3C-SiC in F-43m, Rh_Si defect, 3C polytype, charge 0, spin 1/2, about C3v symmetry, nucleus: Rh with 4 C at 1.99 to 2.03 Å, part of the defect and with the most spin
functional: r2SCAN on HSE06 geometries
remark: transition-metal guests' couplings missed their lab check; the orbital term is left out, and may be large
isotropic hyperfine constant a_iso of rhodium-103: 15.8 MHz
anisotropic ¹⁰³Rh hyperfine constant b (A∥ = a + 2b): -16.1 MHz

rutile GeO2 in P42/mnm, Rh on Ge's site, charge 0, spin 1/2, about D2h symmetry, nucleus: Rh with 6 O at 1.93 to 1.95 Å, part of the defect and with the most spin
functional: DFT-HSE06
remark: transition-metal guests' couplings missed their lab check; the orbital term is left out, and may be large
isotropic hyperfine constant a_iso of rhodium-103: 40.8 MHz
anisotropic ¹⁰³Rh hyperfine constant b (A∥ = a + 2b): 23.5 MHz

alpha-Al2O3 in R-3c, Rh on Al's site, charge +1, spin 1/2, about C1 symmetry, nucleus: Rh with 6 O at 1.94 to 1.98 Å, part of the defect and with the most spin
functional: DFT-HSE06
remark: transition-metal guests' couplings missed their lab check; the orbital term is left out, and may be large
isotropic hyperfine constant a_iso of rhodium-103: 41.8 MHz
anisotropic ¹⁰³Rh hyperfine constant b (A∥ = a + 2b): -23.7 MHz

monoclinic HfO2 in P21/c, Rh_i defect, charge +2, spin 1/2, about Ci symmetry, nucleus: Rh with 4 O at 2.00 to 2.01 Å and 2 Hf at 2.57 Å, part of the defect and with the most spin
functional: DD-PBE0 on HSE06 geometries
remark: transition-metal guests' couplings missed their lab check; the orbital term is left out, and may be large
isotropic hyperfine constant a_iso of rhodium-103: -100 MHz
anisotropic ¹⁰³Rh hyperfine constant b (A∥ = a + 2b): -19.4 MHz